Q: What does TASK give for H_i near the interfaces of the Hf0.5Zr0.5O2/SiO2/Si(001) stack (2.3 Å into amorphous Hf0.5Zr0.5O2 from interface 2, the first SiO2/Hf0.5Zr0.5O2 interface, bonded to 1 O at charge +1 and to 2 Hf at charge -1) (remark: one site in one model; includes a wider rearrangement of the stack; the H stays a proton, with its electrons on the stack's own atoms; not converged with the cell's size; the same calculation in HSE06 missed its lab check)?
A: The effective correlation energy U (charge 0) is -1.71 eV.

Task: estimate the RPBE//r2SCAN+rVV10 result for the etch step (*O)SiF3 + HF(g) + HF(g) → *OH + HF(g) + SiF4(g) (HF breaking the last Si-O back bond, with a second HF as the proton's relay; once the site has reacted with 2 HF; the site also has a dative bond to *NH2) on amorphous Si2N2O with surface concentrations [NH2] = 1.7 nm⁻², [OH] = 3.4 nm⁻² and [NH] = 3.4 nm⁻² (Si with initial-state bonds to F at 1.64, 1.64 and 1.67 Å, to N at 1.75 Å and to O at 1.77 Å, 1.77 Å bond cleaving, in a 1.18 nm² cell) (remark: r2SCAN+rVV10 missed its lab check on barriers; a higher saddle may lie on the way; its edge-sharing tetrahedra may be unusually reactive; one patch of a glass that a learned potential made; one site of one small amorphous model; the by-product is still bonded; the reference surface relaxed to a lower form; the relay never takes the proton; the surface is metastable, as it has a lower form).
Answer: reverse barrier (from the adsorbed products) 1.95 eV

Q: What does ωB97X-D3(BJ) give for the gas-phase adduct of W(OH)3Br2 with H2O preceding protonolysis to W(OH)4Br and HBr (S = 1/2)?
A: The H-Br distance (bond that the reaction forms) is 2.75 Å and the H-Br Mayer bond order (bond that the reaction forms) is 0.03.

Q: What does rev-vdW-DF2 give for CH3 adsorbed on Ru/Si-terminated CsCl-type RuSi(110) precovered with 8.2 CH3 per nm² (A = 0.97 nm²) (remark: this method missed its lab check on clean surfaces; the surface itself rearranges; the layer rearranges into a higher form than its reference, and a lower one may exist)?
A: The adsorption energy (negative if bound) is -0.92 eV and the change in adsorption energy from the clean surface (positive if weaker) is 0.92 eV.

Q: What does DFT-r2SCAN give for Pd migration by the vacancy mechanism in NbSi2 (P6222) (on Nb's site, paired with a vacancy of Nb, rich limits set by the pure elements or spontaneous vacancies, ignoring other compounds) (remark: this method missed its lab check; an upper bound; diffusion in real samples may be far faster)?
A: The activation energy of diffusion with equilibrium vacancies (Nb-rich) is 8.47 eV and the activation energy of diffusion with equilibrium vacancies (Si-rich) is 6.86 eV.

Task: estimate the r2SCAN ΔSCF on HSE06 geometries result for a Si atom (bonded to 4 O at 1.61 to 1.67 Å; 2.6 Å from the defect's centre; 0.2 Å into the amorphous HfO2 from the interface) at interstitial H (charge +1; 0.9 Å into the amorphous SiO2 from the interface) in a stack of amorphous HfO2 on amorphous SiO2 (remark: atoms' shifts narrowly missed their lab check; one small model of the interface; the frozen core made Si's shifts 12% too large in test molecules).
Answer: core-level Si 2p binding-energy shift (relative to the same atom without the defect) 0.38 eV

Task: estimate the HSE06 on r2SCAN geometries result for an H atom (neighbours Ga at 1.52 Å (which has 3 O); nearest O at 2.31 and 2.80 Å) at an O vacancy holding two H (charge 0; as two H on metals; the missing O was bonded to 3 Ga; nearest metals Ga at 1.9 Å, Ga at 2.1 Å, Ga at 2.6 Å, Ga at 3.0 Å and Ga at 3.4 Å) in amorphous GaZnO_x (Ga/Zn = 5/1) (remark: such values missed their lab check, which had only other elements; a learned potential made the glass).
Answer: quadrupole coupling C_Q of ²H 0.087 MHz and field-gradient asymmetry η 0.07

Q: What does rev-vdW-DF2 give for the band of the Si-O stretch of OH bonded to Si (mixed with the motion of the slab's own bonds; bend of OH bonded to Si; 7 modes per cell) at the reacting site after the step O-H* + RuCpEt(CO)2 → O-Ru(C5H5)(CO)2* + C2H6 on α-cristobalite SiO2(101) with 4.9 single silanols per nm² (1.6 nm² cell) (remark: such values missed their lab check in r2SCAN+rVV10; the product may have lower forms)?
A: The harmonic wavenumber (intensity-weighted mean) is 902 cm-1.